Computed values

Task: estimate the DFT-HSE06 result for the point defect C_i in non-crystalline N57.14Si42.86 (remark: this method missed its lab check in oxides; a learned potential made the glass).
Answer: σ[ε_vert(+2→+1) − E_VBM] over sites 0.58 eV, σ[ε_vert(+1→0) − E_VBM] over sites 0.78 eV, σ[ε_vert(0→+1) − E_VBM] over sites 0.38 eV, σ[ε_vert(-1→-2) − E_VBM] over sites 0.81 eV and σ[ε_vert(-2→-1) − E_VBM] over sites 0.23 eV

Q: What does DFT-r2SCAN give for the Mössbauer signal from 193Ir nuclei in MnRh14Ir (No. 123)?
A: The Mössbauer quadrupole splitting of iridium is 0.21 mm/s, the EFG V_zz (Ir) is 1.39 ×10²¹ V/m² and the (V_xx − V_yy)/V_zz at the Ir site is 0.00.

Task: estimate the r2SCAN+SOC result for Zr2N2S (No. 194) (remark: The undoped crystal's own electrons and holes change the coefficient by 10 μV/K or more up to 10¹⁸ per cm³ at 900 K, and the second set's often at heavier doping and lower temperature too. Those values hang on the gap, and on giving electrons and holes the same relaxation time. r2SCAN usually makes a gap too narrow. HSE06 gives these bands a gap of 1.43 eV).
Answer: thermopower of the undoped material at 900 K assuming DOS-proportional scattering 81 uV/K

Task: estimate the r2SCAN with HSE06 band edges result for the point defect O_i in NaI3O8 (No. 81) (chemical potential limit: equilibrium with host decomposition phases).
Answer: charge-state +1 formation energy (E_F at the VB maximum) -0.42 eV